{"formula": "amorphous In-Ga-Zn-O (In:Ga:Zn = 5:1:6)", "case": "In atom (bonded to 5 O at 2.10 to 2.29 Å), defect-free, quenched sample 6", "xc": "r²SCAN with semicore states", "remark": "such values missed their lab check, which had only other elements; a learned potential made the glass", "quadrupole coupling C_Q of ¹¹⁵In [MHz]": -258}
{"formula": "the reaction 1/2 [ScCl3]2(g) + 5/4 Si2H6(g) → ScSi(s) + 3/2 SiCl2(g) + 15/4 H2(g)", "xc": "ωB97M(2) with measured sublimation enthalpies and rev-vdW-DF2's formation energy of the solid", "remark": "the same calculation in ωB97M-V missed its lab check", "reaction enthalpy at 298 K [eV]": 2.97}
{"formula": "a-In-Zn-O (cation ratio In:Zn = 5:1)", "case": "In atom (bonded to 5 O; 3.96 Å from the defect) at an O vacancy holding two H (charge 0; as two H on metals; the missing O was bonded to 3 In; nearest metals In at 1.8 Å, In at 2.2 Å, In at 2.3 Å, In at 3.1 Å and In at 3.3 Å)", "xc": "HSE06 on r²SCAN geometries", "remark": "such values missed their lab check, which had only other elements; a learned potential made the glass; includes a lasting rearrangement of the glass", "quadrupole coupling C_Q of ¹¹⁵In [MHz]": -164}
{"formula": "hexagonal AlN", "sg": "P6_3mc, No. 186", "case": "cleavage fracture on a (10-10) plane decorated with Se_N substitutional defects, wurtzite structure, 1.62 Se per nm² or 1 per 4 primitive cells of the plane, neutral cell, cut between atomic planes 1.79 Å apart, with Al and N outermost on both sides", "xc": "r²SCAN", "largest atomic magnetic moment (rigidly separated, far apart) [μB]": 0.05}